Within DFT-r2SCAN, a neutral In-on-Au antisite (site 2 of 2) in Au4InSb (P2/c) (24-atom cell) is found to have a DOS near EF (about ±0.4 eV) of 0.341 states/eV per atom.
Within DFT-r2SCAN, Ti5CuAl4 (P4/mmm) is found to have a DOS near EF (about ±0.4 eV) of 0.820 states/eV per atom.
Within DFT-r2SCAN, Ni8Sn2Sb (Immm) is found to have a DOS near EF (about ±0.4 eV) of 0.759 states/eV per atom.
Substitutional Mg on the Nb site (Mg_Nb) in MAX-phase Nb2GaC (1 in 16) was studied in TASK, where its DOS near EF (about ±0.4 eV) equals 0.342 states/eV per atom.
Within DFT-HSE06, a neutral S vacancy defect (Va_S) (site 2 of 3) in Mo2V2S3Te5 (P3m1) (36-atom cell) is found to have a DOS near EF (about ±0.4 eV) of 0.088 states/eV per atom, an electron spin polarization in an energy window around EF of 36.48 %, a total spin moment per cell of 8.006 Bohr magnetons and a max. atomic spin moment ms of 1.863 Bohr magnetons.
Within r2SCAN+D3(BJ), substitutional N on the O site (N_O) in KBaTa2O6 (I4/mmm) (1 in 18) is found to have a DOS near EF (about ±0.4 eV) of 0.149 states/eV per atom.
Substitutional Pt on the Rh site (Pt_Rh) in Rh2In9 (P2_1/c) (1 in 8) was studied in DFT-HSE06, where its DOS near EF (about ±0.4 eV) equals 0.275 states/eV per atom.
Substitutional Li on the Pd site (Li_Pd) (site 2 of 2) in WPd3 (I4/mmm) (6.67% Li) was studied in DFT (LDA), where its DOS near EF (about ±0.4 eV) equals 0.692 states/eV per atom.
V5Ga3 (I-4m2) was studied in DFT-HSE06, where its DOS near EF (about ±0.4 eV) equals 0.434 states/eV per atom.
A neutral Mo vacancy (site 3 of 3) in W4Mo3CrC8 (Amm2) (32-atom cell) was studied in optB86b-vdW, where its DOS near EF (about ±0.4 eV) equals 0.314 states/eV per atom.
Substitutional Na on the Fe site (Na_Fe) in FePt3 (P4/mmm) (1 in 8) was studied in r2SCAN+rVV10, where its DOS near EF (about ±0.4 eV) equals 0.700 states/eV per atom, its electron spin polarization in an energy window around EF equals -0.45 %, its total spin moment per cell equals 5.145 Bohr magnetons and its max. atomic spin moment ms equals 3.618 Bohr magnetons.
Substitutional Mg on the Zn site (Mg_Zn) in La2CoZnBi (P4/mmm) (1 in 6) was studied in DFT-r2SCAN, where its DOS near EF (about ±0.4 eV) equals 0.378 states/eV per atom.
Within DFT-HSE06, Y7Ni2TeSe (Imm2) is found to have a DOS near EF (about ±0.4 eV) of 0.640 states/eV per atom and a formation energy referenced to the Imm2 phases of Y7Ni2Te2 and Y7Ni2Se2 of 1.771 meV per atom.
Within AM05, orthorhombic RuB2 (remark: doubtful: the average over energy may be far from the value at the Fermi level itself, and can even change the other way) is found to have a DOS near EF (about ±0.4 eV) of 0.255 states/eV per atom.
Neutral H at an interstitial site (H_i) in Pt4Au5 (I4/mmm) (27-atom cell) was studied in DFT-HSE06, where its DOS near EF (about ±0.4 eV) equals 0.461 states/eV per atom.
Within DFT-r2SCAN, Zr2Si2TeSe (P4mm) is found to have a DOS near EF (about ±0.4 eV) of 0.178 states/eV per atom.
Within BEEF-vdW, neutral C at an interstitial site (C_i) in Ti5Ru6Al (Immm) (24-atom cell) is found to have a DOS near EF (about ±0.4 eV) of 0.394 states/eV per atom.
Within DFT-r2SCAN, substitutional Nb on the Zr site (Nb_Zr) (site 3 of 3) in HfZr5In6 (Immm) (1 in 15) is found to have a DOS near EF (about ±0.4 eV) of 0.580 states/eV per atom.
Within DFT-PBEsol, substitutional Au on the Ag site (Au_Ag) (next to 2 Ag and 11 Co) in Co5NiAg2 (Cm) (1 in 6) is found to have a DOS near EF (about ±0.4 eV) of 1.055 states/eV per atom, an electron spin polarization in an energy window around EF of -67.26 %, a total spin moment per cell of 26.65 Bohr magnetons and a max. atomic spin moment ms of 1.712 Bohr magnetons.
Ni5InTe (P4/mmm) was studied in MGGAC, where its DOS near EF (about ±0.4 eV) equals 0.580 states/eV per atom.
Within DFT (LDA), substitutional Sb on the Se site (Sb_Se) (site 1 of 4) in Ti2NbMoSe8 (P1) (1 in 32) is found to have a DOS near EF (about ±0.4 eV) of 0.566 states/eV per atom.
Within DFT-HSE06, substitutional Sc on the Ti site (Sc_Ti) in Ti2NbSi2 (P4/mbm) (1 in 12) is found to have a DOS near EF (about ±0.4 eV) of 0.410 states/eV per atom.
Within DFT-PBEsol, Sr2ZnIn2 (C2/m) is found to have a DOS near EF (about ±0.4 eV) of 0.668 states/eV per atom.
Within optPBE-vdW, Ti5Ir6Zn (Immm) is found to have a DOS near EF (about ±0.4 eV) of 0.718 states/eV per atom.